{"formula": "AlN (aluminium nitride)", "case": "boron replacing aluminum neighboring zirconium replacing aluminum, charge +1, atom: N with 1 B at 1.68 Å, 2 Al at 1.94 to 1.95 Å and 1 Zr at 2.07 Å, 1.7 Å from the defect", "xc": "r2SCAN", "ground-state partial charge on nitrogen from Bader analysis [e]": -2.12, "N Bader charge variation ΔQ with respect to the perfect lattice [e]": 0.28}